DFT results

* (2×1)-reconstructed Si(100) surface with each dimer atom capped by a single F, etch step (*Si)2(*SiF)SiF + F(g) → (*Si)2SiF2 + *SiF• (F• breaking the Si-Si dimer bond; biaxially strained by -2%), cell area 1.14 nm²: r²SCAN+rVV10 zero-point correction to the reaction energy (from the separated reactants to the product) 0.06 eV